Computed values

When L21 Cu2ZrIn (temperature: 1550, phases: melt) is calculated with r2SCAN meta-GGA, the ρ_melt at T = 1550 K from ab initio MD is 7.30 g/cm^3, the mean atomic diffusivity D in the liquid phase (AIMD, 1550 K) is 1.5 10⁻⁵ cm²/s and the g(E_F) of the melt at T = 1550 K from ab initio MD is 0.63 per eV and atom.